{"compound": "rutile TiO2", "space_group": "#136", "system": "Al–vacancy defect pair (Al_Ti–Va_O), net charge +1 e", "method": "r2SCAN meta-GGA", "remark": "such values missed their lab check, which had only other elements", "average change in titanium 2p binding energy from its perfect-crystal value for 2 atoms 3.0 Å from the defect center (initial-state approximation) [eV]": 0.14, "average change in titanium 2p binding energy from its perfect-crystal value for 2 atoms 3.1 Å from the defect center (initial-state approximation) [eV]": -0.38}